Simulation summary

LAK gives orthorhombic HfTaW₂Mo₂ [Imm2] (remark: doubtful: it includes the strain energy of another functional's geometry) a formation enthalpy of -0.05 eV/atom.
DFT-PBEsol gives MnP-type nickel monosilicide [Pnma] (-3% (010) biaxial strain) (remark: doubtful: the k-mesh, or the interpolation on it, may be too coarse) a mean density of states in a window of roughly ±0.2 eV centred on E_F of 0.232 states/eV per atom.
PBE+D3(BJ) predicts that SbBiCl4I4 [Pmmm] has a formation enthalpy of -0.66 eV/atom.
rSCAN predicts that hexagonal Ti₃Co₃Ge₂Si [P-6] (+2% (0001) biaxial strain) has a mean density of states in a window of roughly ±0.2 eV centred on E_F of 0.837 states/eV per atom.